Computed values

Calculations on the reaction CHC(O)CCO* → CHC(C)O* + CO* on Ir(100) with harmonic transition-state theory on RPBE//rev-vdW-DF2 yield a log10 of the forward rate constant in s⁻¹ at 200 °C of 9.1, a log10 of the forward rate constant in s⁻¹ at 300 °C of 9.8, a log10 of the forward rate constant in s⁻¹ at 400 °C of 10.4 and a 300 °C reverse rate constant per site at unit coverages, log10(k/s⁻¹) of 0.7.

Calculations on the reaction Ru(acac)2(CO)2* + O* → Ru(CH3C(O)CHC(CH2)O)(acac)(CO)2* + OH* on Ru(10-11) (acac: acetylacetonate) with harmonic transition-state theory on rev-vdW-DF2 (remark: this method missed its lab check on barriers) yield a lg(kf/s⁻¹) at 200 °C, site-normalised, unit coverages of 0.9, a lg(kf/s⁻¹) at 300 °C, site-normalised, unit coverages of 3.0, a lg(kf/s⁻¹) at 400 °C, site-normalised, unit coverages of 4.5 and a 300 °C reverse rate constant per site at unit coverages, log10(k/s⁻¹) of -0.1.

With harmonic transition-state theory on r²SCAN+rVV10//rev-vdW-DF2, we obtain for H scission step SiHOC(CH3)(CHC(CH3)(O))* → SiOC(CH3)(CHC(CH3)(O))* + H* on the (100) facet of Rh (remark: the same calculation in rev-vdW-DF2 missed its lab check on barriers; the path may rise further; only an estimate, as no saddle converged) a log10 of the forward rate constant in s⁻¹ at 200 °C of 6.2, a log10 of the forward rate constant in s⁻¹ at 300 °C of 7.5, a log10 of the forward rate constant in s⁻¹ at 400 °C of 8.4 and a 300 °C reverse rate constant per site at unit coverages, log10(k/s⁻¹) of 3.6.

Calculations on detachment of the CCHCHCHCH ring from Mo(cyclo[CCHCHCHCH])(CH2CHCH2)(CO)2* on Mo(110), with the ring and Mo(CH2CHCH2)(CO)2 both remaining adsorbed with harmonic transition-state theory on rev-vdW-DF2 (remark: this method missed its lab check on barriers; an adsorbate's ring lies on the surface, and has nearly left its metal) yield a log10 of the forward rate constant in s⁻¹ at 200 °C of 8.5, a log10 of the forward rate constant in s⁻¹ at 300 °C of 9.2 and a log10 of the forward rate constant in s⁻¹ at 400 °C of 9.8.

With harmonic transition-state theory on optB88-vdW//rev-vdW-DF2, we obtain for the reaction Co(iPr-dad)2* → Co(CH3CH(CH3)NCHCNCH(CH3)CH3)(iPr-dad)* + H* on Si-terminated CoSi2(111) precovered with 6.1 H per nm² (1.49 nm² cell, iPr-dad: 1,4-diisopropyl-1,4-diazabutadiene) (remark: the same calculation in rev-vdW-DF2 missed its lab check on clean surfaces' barriers; may be too fast, as any rise to the separated fragments isn't counted) a log10 of the forward rate constant in s⁻¹ at 200 °C of 0.4, a log10 of the forward rate constant in s⁻¹ at 300 °C of 2.6 and a log10 of the forward rate constant in s⁻¹ at 400 °C of 4.1.

With harmonic transition-state theory on optB88-vdW//rev-vdW-DF2, we obtain for H–O bond cleavage in adsorbed OH, leaving H* and O*, on NiAl(100) with Al termination (remark: the same calculation in rev-vdW-DF2 missed its lab check on barriers) a log10 of the forward rate constant in s⁻¹ at 200 °C of 6.8, a log10 of the forward rate constant in s⁻¹ at 300 °C of 7.9, a log10 of the forward rate constant in s⁻¹ at 400 °C of 8.7 and a 300 °C reverse rate constant per site at unit coverages, log10(k/s⁻¹) of 1.8.